Computed values

When Li2B2O8H4 (P21/c, no. 14) is calculated with HSE06, the calculated smallest direct band-gap energy E_g,dir is 6.09 eV. Experiment gives MgCsCl3 (P63/mmc) a density of 3.07 g/cm³ (hexagonal, CsNiCl3 type, single crystal, directly measured density). We ran r2SCAN+U on hexagonal perovskite MgCsCl3 and found that its ρ is 3.07 g/cm3 and its energy relative to competing phases is -31 meV per atom. We ran r2SCAN+U on a (100) slab of manganochromite (Cr2MnO4) and found that its surface energy σ is 1.52 J/m^2. When CuAl5S8 (F-43m) is calculated with r2SCAN, the E_form is -1.18 eV/atom. When BiTl2SbTe4 (R-3m, no. 166) is calculated with r2SCAN+rVV10, the atomic volume is 34.0 A^3/atom. We ran r2SCAN on Sc2GeTe4 (C2/m, no. 12) and found that its E_form is -1.00 eV/atom. We ran r2SCAN on Ni2BaAs4 (Fddd, no. 70) and found that its atomic volume is 20.9 A^3/atom. When the (101) surface of MnFeSi2 (P21) is calculated with r2SCAN, the surface energy σ is 1.93 J/m^2.